First-principles data

Formula  Case  Method  Remark  W 4f7/2 core-level binding energy relative to E<sub>F</sub> (calibrated against one experimental peak) [eV]  W 4f7/2 BE shift from the substrate signal [eV]
clean W(110)  surface W atom (bonded to 10 W, and to C of the adsorbate; level with the adsorbate-free surface's top heavy atom; one of 2 alike) beside the adsorbed product of the step Me* → CH2* + H* (earlier: Me is adsorbed alone), surface concentration Γ = 0.88 nm⁻²  PBEsol ΔSCF on r2SCAN+rVV10 geometries  its lab check passed, but had no case like this; the product may have lower forms  31.25  -0.14